Simulation summary

r²SCAN+rVV10 predicts that CsAgBiBr6 in C2 has a closest Ag–Br contact distance of 2.60 Å, a closest Bi–Br contact distance of 2.77 Å and a closest Cs–Br contact distance of 3.53 Å.

r²SCAN+U+rVV10 gives Mn2AuBr8 in C2/m a magnetization of 0.32 T and a spin polarisation P(EF) of 100 %.